- Hf3TaN4 (#25), substitutional titanium impurity at the hafnium site (site 2 of 3), 1 in 12: PBEsol substitution energy 0.1 eV
- gamma-TiAl, substitutional molybdenum impurity at the aluminum site, 1 in 16: PET-OMat-S (machine-learned potential) substitution energy 0.6 eV
- KTlI2 (#166), substitutional cadmium impurity at the thallium site, 1 in 7: HSE06 substitution energy 1.5 eV
- Cu2ZnSnS4 (I-42m), Pt substituting for Sn, 1 in 4: PET-MAD-S 1.6 (machine-learned potential) substitution energy 1.8 eV
- KNaTl2Br4 (#10), substitutional cadmium impurity at the thallium site (site 1 of 2), 1 in 8: r2SCAN substitution energy 1.6 eV
- Mo2SSeTe2 (#1), substitutional antimony impurity at the selenium site, 1 in 6: rVV10 substitution energy 1.7 eV
- RuAl2 (I4/mmm), Hg substituting for Al, 1 in 18: LDA (remark: doubtful: it includes the strain energy of another functional's geometry) substitution energy 2.1 eV
- α-As2Te3 (C2/m), Pb substituting for Te (site 3 of 3), 1 in 18: LDA (remark: doubtful: it includes the strain energy of another functional's geometry) substitution energy 0.9 eV
- La2Pd4AgSi3 (#115), substitutional copper impurity at the palladium site (site 2 of 3), 1 in 16: MS0 (remark: doubtful: it includes the strain energy of another functional's geometry) substitution energy 1.1 eV
- SrCaH2B5O10Cl (#1), substitutional silicon impurity at the boron site (site 5 of 5), 1 in 10: r²SCAN+D4 (remark: doubtful: it includes the strain energy of another functional's geometry) substitution energy 2.8 eV
- Hf4TiS10 (P-3m1), Nb substituting for Ti, 1 in 4: vdW-DF2 (remark: doubtful: it includes the strain energy of another functional's geometry) substitution energy 1.0 eV
- ilmenite-type LiNbO3 (#148), substitutional palladium impurity at the lithium site, 1 in 8: mBEEF (remark: doubtful: it includes the strain energy of another functional's geometry) substitution energy 5.2 eV
- Y2Ir3AuSi4 (#21), substitutional arsenic impurity at the silicon site (site 2 of 3), 1 in 12: r2SCAN (remark: doubtful: it includes the strain energy of another functional's geometry) substitution energy 0.7 eV
- LaAuSb (#194), substitutional lead impurity at the antimony site, 1 in 12: BLYP+D3(BJ) (remark: doubtful: it includes the strain energy of another functional's geometry) substitution energy 1.0 eV
- Pt3Ag2 (#1), substitutional lithium impurity at the silver site (site 3 of 4), 1 in 12: r²SCAN+rVV10 substitution energy -1.1 eV
- Mo3Al2C (P4132), Cd substituting for Mo, 1 in 12: PBEsol substitution energy 2.1 eV
- CrRh (#123), substitutional palladium impurity at the rhodium site, 1 in 16: MS-PBEl substitution energy 0.4 eV
- fluorite-type CoSi2 (#225), substitutional arsenic impurity at the cobalt site, 1 in 8: MACE-MPA-0 (machine-learned potential) substitution energy 3.6 eV
- CsRbTeSe (#156), substitutional arsenic impurity at the tellurium site, 1 in 9: r²SCAN+rVV10 substitution energy 1.6 eV
- Rh3NiZn4 (#123), substitutional gold impurity at the nickel site, 1 in 4: r²SCAN+rVV10 substitution energy 0.0 eV
- ZrSeTe (Cm), Sb substituting for Te (site 1 of 4), 1 in 12: r²SCAN+D3(BJ)-ATM substitution energy 1.7 eV
- Nb3Au2 (#139), substitutional yttrium impurity at the gold site, 1 in 10: r2SCAN substitution energy 0.7 eV
- Mg3Ag2Al7 (#166), substitutional silicon impurity at the aluminum site (7-fold site), 1 in 28: SevenNet-0 (machine-learned potential) substitution energy 0.4 eV
- Hf2TiS2Se4 (P-3m1), V substituting for Hf, 1 in 8: r2SCAN (remark: doubtful: it includes the strain energy of another functional's geometry) substitution energy 2.3 eV
- alpha-B, selenium on a lattice site (7-fold site), 1 in 48: HSE06 (remark: doubtful: it includes the strain energy of another functional's geometry) substitution energy 5.6 eV
- Ca5Mg (#187), substitutional aluminum impurity at the magnesium site, 1 in 4: PBEsol substitution energy -0.2 eV
- In5Al3Sb8 (Amm2), Sn substituting for Sb (site 4 of 6), 1 in 16: r2SCAN substitution energy 1.0 eV
- Cu3PS4 (#31), substitutional tin impurity at the copper site (site 1 of 2), 1 in 12: MACE-MPA-0 (machine-learned potential) substitution energy 1.0 eV
- ScGa3Al3N7 (#8), substitutional cadmium impurity at the aluminum site (site 2 of 3), 1 in 9: MACE-MPA-0+D3(BJ) (machine-learned potential) substitution energy 4.7 eV
- WMo3Se3Te5 (#1), substitutional sulfur impurity at the tellurium site (site 2 of 5), 1 in 10: r2SCAN (remark: doubtful: it includes the strain energy of another functional's geometry) substitution energy -1.1 eV
- Cd3Hg2Se5 (#8), substitutional magnesium impurity at the cadmium site (site 2 of 2), 1 in 9: r²SCAN+SOC (remark: doubtful: it includes the strain energy of another functional's geometry) substitution energy -1.4 eV
- chalcopyrite CdSnP2, substitutional magnesium impurity at the tin site, 1 in 8: r²SCAN+D3(BJ)-ATM substitution energy 0.8 eV